amorphous form of InGaZnO₄, H atom (neighbours Zn at 1.66 Å (which has 3 O), Zn at 1.72 Å (3 O); nearest O at 2.91 and 2.95 Å) at an O vacancy holding two H (charge +2; as one H on metal and a hydroxyl; the missing O was bonded to 1 Ga and 3 Zn; nearest metals Zn at 1.8 Å, Zn at 1.9 Å, Zn at 2.7 Å, Ga at 3.1 Å and In at 3.4 Å)
functional: LAK on r2SCAN geometries
remark: such values missed their lab check, which had only other elements; a learned potential made the glass; the sign means little, as η is near 1
quadrupole coupling C_Q of ²H: -0.042 MHz
field-gradient asymmetry η: 0.95